PBEsol gives BaGe7P12 (R-3) an average volume per atom of 21.2 A^3/atom.